hexagonal Co₂AgCu₂In (P-6m2) was studied in DFT (r2SCAN), where its net magnetic moment equals 0.55 μB per atom.
Within DFT (PBEsol), rhombohedral H₄MnAs₃NS₆ (R3) (biaxially strained by +0.75% in the (0001) plane) is found to have a net magnetic moment of 0.33 μB per atom.
Within DFT (PBEsol), LaCrO4 (I41/a) is found to have a net magnetic moment of 0.17 μB per atom.
Within r2SCAN+D3(BJ), rhombohedral Hf₂MoS₆ (R-3) (at 2 GPa) is found to have a net magnetic moment of 0.22 μB per atom.